Simulation summary

When a neutral Ba vacancy defect (VBa) in BaRh2 (Fd-3m) (24-atom supercell) is calculated with r2SCAN, the average outward displacement of the defect's nearest neighbors is -0.148 Å and the maximum change in position of a host atom is 0.152 Å.
When a neutral Hg vacancy defect (VHg) in Li4Na2HgPb (P4/mmm) (32-atom supercell) is calculated with r2SCAN, the average outward displacement of the defect's nearest neighbors is 0.066 Å and the maximum change in position of a host atom is 0.108 Å.
We ran r2SCAN on neutral antisite Sb on the Pt sublattice (SbPt) in pyrite-type platinum diantimonide (Pa-3) (24-atom supercell) and found that its average outward displacement of the defect's nearest neighbors is 0.178 Å and its maximum change in position of a host atom is 0.181 Å.
When a neutral In vacancy defect (VIn) (next to 1 P and 3 Sb) in In5P2AsSb2 (Cm) (30-atom supercell) is calculated with r2SCAN, the average outward displacement of the defect's nearest neighbors is -0.445 Å and the maximum change in position of a host atom is 0.564 Å.
When a neutral N vacancy defect (VN) (next to 1 Al and 5 Sc) in Sc4AlN5 (C2/m) (30-atom supercell) is calculated with PBE, the average outward displacement of the defect's nearest neighbors is 0.077 Å and the maximum change in position of a host atom is 0.130 Å.
When a neutral In vacancy defect (VIn) in InBTeF4 (F-43m) (28-atom supercell) is calculated with PBE, the average outward displacement of the defect's nearest neighbors is 0.047 Å and the maximum change in position of a host atom is 0.189 Å.
We ran PBEsol on a neutral Rb vacancy (next to 4 Br and 2 I) in Rb2BrI (P4/mmm) (32-atom cell) and found that its average outward displacement of the defect's nearest neighbors is 0.139 Å and its maximum change in position of a host atom is 0.217 Å.
When a neutral Zn vacancy defect (VZn) in CdHgZnTe3 (P3m1) (24-atom supercell, -2.4% in-plane biaxial strain, (0001)-oriented in the ordered crystal's frame) is calculated with PBEsol, the average outward displacement of the defect's nearest neighbors is -0.189 Å and the maximum change in position of a host atom is 0.374 Å.
When a neutral N vacancy defect (VN) (next to 6 Y) in Y2ScInN4 (R3m) (32-atom supercell) is calculated with PBEsol, the average outward displacement of the defect's nearest neighbors is 0.056 Å and the maximum change in position of a host atom is 0.063 Å.
When a neutral In vacancy defect (VIn) in In4SbP3 (P-43m) (32-atom supercell) is calculated with PBEsol, the average outward displacement of the defect's nearest neighbors is -0.626 Å and the maximum change in position of a host atom is 2.224 Å.
When a neutral O vacancy in stishovite (SiO2) (P42/mnm) (24-atom cell) is calculated with PBEsol, the average outward displacement of the defect's nearest neighbors is -0.048 Å and the maximum change in position of a host atom is 0.079 Å.
When a neutral Si vacancy defect (VSi) in MoSiC2 (P63mc) (32-atom supercell) is calculated with PBE, the average outward displacement of the defect's nearest neighbors is 0.287 Å and the maximum change in position of a host atom is 0.447 Å.
We ran r2SCAN on neutral antisite Mg on the Y sublattice (MgY) (next to 12 Y) in MgY (P-6m2) (24-atom supercell) and found that its average outward displacement of the defect's nearest neighbors is -0.032 Å and its maximum change in position of a host atom is 0.079 Å.
When a neutral Ge-on-Ti antisite (site 1 of 2) in GeTi2VO8 (Cmm2) (24-atom cell) is calculated with PBE, the average outward displacement of the defect's nearest neighbors is -0.036 Å and the maximum change in position of a host atom is 0.052 Å.
When neutral antisite Sb on the Ni sublattice (SbNi) in NiSbTe4 (P2/m) (24-atom supercell) is calculated with PBE, the average outward displacement of the defect's nearest neighbors is 0.355 Å and the maximum change in position of a host atom is 0.369 Å.
We ran r2SCAN on a neutral Si-on-C antisite (next to 1 Hf and 3 Si) in HfSi4C5 (I-4) (40-atom cell) and found that its average outward displacement of the defect's nearest neighbors is 0.336 Å and its maximum change in position of a host atom is 0.674 Å.
We ran PBEsol on a neutral Sn vacancy defect (VSn) in SnSi3 (P-3m1) (32-atom supercell) and found that its average outward displacement of the defect's nearest neighbors is -0.764 Å and its maximum change in position of a host atom is 2.528 Å.
When a neutral Zn vacancy defect (VZn) (next to 3 Se and 1 Te) in Zn2SeTe (R3m) (28-atom supercell) is calculated with r2SCAN, the average outward displacement of the defect's nearest neighbors is -0.046 Å and the maximum change in position of a host atom is 0.220 Å.
When a neutral S vacancy defect (VS) (3-fold site) in tungsten trisulfide (Imma) (32-atom supercell) is calculated with PBEsol, the average outward displacement of the defect's nearest neighbors is 0.075 Å and the maximum change in position of a host atom is 0.207 Å.
When a neutral W vacancy defect (VW) (next to 6 S) in W2S3Se (P3m1) (24-atom supercell) is calculated with rev-vdW-DF2, the average outward displacement of the defect's nearest neighbors is 0.019 Å and the maximum change in position of a host atom is 0.086 Å.
When a neutral S vacancy defect (VS) in NbWS2Te2 (P-6m2) (24-atom supercell) is calculated with PBE+D3(BJ), the average outward displacement of the defect's nearest neighbors is 0.153 Å and the maximum change in position of a host atom is 0.427 Å.
When a neutral Al vacancy defect (VAl) (next to 1 As and 3 Sb) in Al2AsSb (R3m) (28-atom supercell) is calculated with PBE, the average outward displacement of the defect's nearest neighbors is -0.333 Å and the maximum change in position of a host atom is 0.420 Å.
When a neutral Ni vacancy defect (VNi) in FeNiN (P4/mmm) (24-atom supercell) is calculated with PBE, the average outward displacement of the defect's nearest neighbors is 0.004 Å and the maximum change in position of a host atom is 0.083 Å.
We ran PBEsol on a neutral Ti vacancy in HfTiO4 (Pc) (24-atom cell) and found that its average outward displacement of the defect's nearest neighbors is 0.222 Å and its maximum change in position of a host atom is 0.566 Å.